Calculated properties

| compound | space group | system | method | remark | result |
|---|---|---|---|---|---|
| AgCuAl2Te4 | I-42m | - | r2SCAN+rVV10 | - | Cu–Te nearest-neighbor distance 2.56 Å; Al–Te nearest-neighbor distance 2.65 Å; Ag–Te nearest-neighbor distance 2.74 Å |
| CrMoO3 | R-3, no. 148 | - | r2SCAN+U | - | atomic volume 10.8 Å³/atom |
| Cd2Zn2TeSe3 | C2 | - | DFT (r2SCAN) | signs depend on the cell's orientation | frequency-doubling coefficient d23 -29.8 pm/V; frequency-doubling coefficient d16 24.6 pm/V; frequency-doubling coefficient d14 -20.9 pm/V; frequency-doubling coefficient d22 -1.71 pm/V |
| Y3O2(SeO3)2Cl | Pnma | at 300 K | DFT (r2SCAN) | - | frequency at which the normalised accumulated lattice thermal conductivity for 100 nm crystallites reaches 50% 56 cm^-1; frequency at which the normalised accumulated lattice thermal conductivity for 100 nm crystallites reaches 90% 239 cm^-1 |
| Li2Sr6Cr2ON8 | P-1, no. 2 | - | DFT (r2SCAN) | - | average frequency weighted by the Li partial VDOS 445 cm^-1; average frequency weighted by the Sr partial VDOS 136 cm^-1; average frequency weighted by the Cr partial VDOS 421 cm^-1; average frequency weighted by the O partial VDOS 306 cm^-1; average frequency weighted by the N partial VDOS 464 cm^-1 |
| KAsSe2 | Cc, no. 9 | - | r2SCAN+rVV10 and r2SCAN | signs depend on the cell's orientation | piezoelectric coefficient d31 -2.2 pC/N; piezoelectric coefficient d32 8.2 pC/N; piezoelectric coefficient d33 4.0 pC/N; piezoelectric coefficient d35 -12.1 pC/N |
| ordered Hf0.75Zr0.25O2 | I-42m, no. 121 | - | DFT (r2SCAN) | - | position of the strongest Raman peak 310 cm^-1; area % of the strongest Raman peak 54; Raman scattering efficiency of the most intense mode 260 ×10⁻⁹ per cm per sr; spectrally integrated Raman efficiency (all bands) 480 ×10⁻⁹ per cm per sr; average high-frequency dielectric constant ε_∞ 4.81 |
| HfTi2N | Cmmm, no. 65 | - | DFT (r2SCAN) | - | directionally averaged linear thermal expansion coefficient α_L at 1000 K 7.0 ppm/K; directionally averaged linear thermal expansion coefficient α_L at 1300 K 7.0 ppm/K |
| Ag2MgSiS4 | I-4 | at 300 K | DFT (r2SCAN) | - | lattice thermal conductivity κ_L of an individual 100 nm crystallite along the a axis 0.66 W m⁻¹ K⁻¹; κ_L along b in a single 100 nm grain 0.66 W m⁻¹ K⁻¹; lattice thermal conductivity along the c axis within a single 100 nm grain 0.58 W m⁻¹ K⁻¹ |
| tialite (Al2TiO5) | - | - | DFT (r2SCAN) | - | electron-phonon contribution to the band gap temperature coefficient at 300 K (fixed lattice) -0.39 meV/K; explicit (electron-phonon) part of the zero-point shift of E_g -624 meV; fixed-lattice el-ph ΔE_g(300 K) including ZPR -667 meV |
| Pb3SnTe4 | P4/mmm, no. 123 | - | HSE06+SOC | - | electrical conductivity per relaxation time σ/τ of the undoped material at 300 K 0.63 ×10¹⁸ per Ω m s; electrical conductivity per relaxation time σ/τ of the undoped material at 600 K 2.3 ×10¹⁸ per Ω m s; electrical conductivity per relaxation time σ/τ of the undoped material at 900 K 5.1 ×10¹⁸ per Ω m s |
| SrFe3O(PO4)3 | P21/m | - | r2SCAN+U | - | average on-site force constant of Sr 116 N/m; average on-site force constant of Fe 262 N/m; average on-site force constant of P 995 N/m; average on-site force constant of O 333 N/m |
| La2Al2GeS8 | Cmc2_1, no. 36 | - | DFT (r2SCAN) | - | powder SHG coefficient 3.10 pm/V; maximum SHG coefficient d for parallel pump and harmonic polarizations 5.94 pm/V; Miller's delta 0.026 pm/V |
| GaRhS3 | Pnma, no. 62 | - | DFT (r2SCAN) | - | root-mean-square displacement of gallium atoms along a at 298 K 0.103 Å; r.m.s. amplitude of vibration of gallium parallel to the b axis at 298 K 0.087 Å; square root of the c-axis mean-square displacement (MSD) of Ga at 298 K 0.099 Å; root-mean-square displacement of rhodium atoms along a at 298 K 0.074 Å; r.m.s. amplitude of vibration of rhodium parallel to the b axis at 298 K 0.066 Å; square root of the c-axis mean-square displacement (MSD) of Rh at 298 K 0.076 Å |
| CaZnFe(AsO4)2(O2) | P-1, no. 2 | - | r2SCAN+U and HSE06 | - | frequency ω of the strongest infrared-active mode 698 cm^-1; intensity of the strongest infrared line 1588 km/mol; summed IR intensity ΣI_IR 8522 km/mol; highest polar LO phonon frequency 962 cm^-1 |
| ScNb3(PO4)6 | R3, no. 146 | - | DFT (r2SCAN) | - | frequency ω of the strongest infrared-active mode 922 cm^-1; intensity of the strongest infrared line 9617 km/mol; summed IR intensity ΣI_IR 54846 km/mol; highest polar LO phonon frequency 1299 cm^-1 |